Simulation summary

ZrNb4AlSn2 [I4/mcm]
functional: PBE
ρ: 7.88 g cm⁻³
energy relative to competing phases: 59 meV per atom
E$_{coh}$: 5.75 eV/atom
DOS(E$_{F}$): 0.66 per eV per atom

ZrGeTe$_{3}$ [R$\bar{3}$]
functional: r2SCAN+rVV10
ρ: 5.91 g cm⁻³
E$_{coh}$: 4.04 eV/atom
DOS(E$_{F}$): 0.046 per eV per atom

LaPdSb [P6$_{3}$mc]
functional: r2SCAN+rVV10
ρ: 8.09 g cm⁻³
energy relative to competing phases: -104 meV per atom
E$_{coh}$: 5.09 eV/atom
DOS(E$_{F}$): 0.13 per eV per atom

HfTe3 [P21/m]
functional: r2SCAN+rVV10
ρ: 8.00 g cm⁻³
energy relative to competing phases: 13 meV per atom
E$_{coh}$: 4.28 eV/atom
DOS(E$_{F}$): 0.30 per eV per atom

GaAl$_{3}$P$_{2}$Se$_{2}$ [R3m]
functional: optB86b-vdW
ρ: 3.37 g cm⁻³
energy relative to competing phases: 35 meV per atom

CaPtGe [Pnma]
functional: r2SCAN
ρ: 8.69 g cm⁻³
energy relative to competing phases: -19 meV per atom
E$_{coh}$: 4.86 eV/atom
DOS(E$_{F}$): 0.41 per eV per atom

BaCu [P6$_{3}$/mmc]
functional: PBE
ρ: 4.63 g cm⁻³
E$_{coh}$: 2.79 eV/atom
DOS(E$_{F}$): 0.53 per eV per atom

ThPd3 [Pm-3m]
functional: r2SCAN
ρ: 12.36 g cm⁻³
energy relative to competing phases: 42 meV per atom
E$_{coh}$: 5.46 eV/atom
DOS(E$_{F}$): 0.39 per eV per atom

NbIr2 [Immm]
functional: r2SCAN
ρ: 17.25 g cm⁻³
E$_{coh}$: 7.33 eV/atom
DOS(E$_{F}$): 0.808 per eV per atom

rocksalt thorium monophosphide
functional: r2SCAN
ρ: 8.64 g cm⁻³
E$_{coh}$: 6.40 eV/atom
DOS(E$_{F}$): 0.603 per eV per atom
lab value: density = 8.81 g/cm³ (cubic), cohesive energy = 1270 kJ/mol (heats of formation)

TlBiO$_{2}$ [I$\bar{4}$m2]
functional: r2SCAN+rVV10
ρ: 9.15 g cm⁻³
energy relative to competing phases: 76 meV per atom
E$_{coh}$: 3.68 eV/atom

NdCrO4 [I41/amd]
functional: PBEsol
ρ: 5.09 g cm⁻³
DOS(E$_{F}$): 0.82 per eV per atom

AcRu2Si2 [I4/mmm]
functional: PBE
ρ: 8.48 g cm⁻³
energy relative to competing phases: -140 meV per atom
E$_{coh}$: 6.08 eV/atom
DOS(E$_{F}$): 0.35 per eV per atom

Sr$_{7}$Ni$_{5}$Ga$_{2}$O$_{20}$ [C2]
functional: r2SCAN
ρ: 5.52 g cm⁻³
energy relative to competing phases: 36 meV per atom
E$_{coh}$: 4.98 eV/atom

CaBiO$_{2}$Cl [R$\bar{3}$m]
functional: r2SCAN+rVV10
ρ: 5.07 g cm⁻³
energy relative to competing phases: 186 meV per atom
E$_{coh}$: 4.46 eV/atom

PtSeS [P6$_{3}$mc]
functional: r2SCAN+D4
ρ: 8.19 g cm⁻³
energy relative to competing phases: 13 meV per atom